DFT results

| crystal | space group | system | functional | calculated VBM–CBM gap [eV] |
|---|---|---|---|---|
| GeBiSb3Te7 | P3m1 | +1.5% biaxial strain in the (0001) plane, other dimensions held | rev-vdW-DF2 | 0.18 |